Task: estimate the DFT (PBE) result for lithium-site platinum in rhombohedral LiZn3SbO6 (space group #167) (on 1 of 4 sublattice sites) (remark: doubtful: it includes the strain energy of another functional's geometry).
Answer: substitution energy 6.10 eV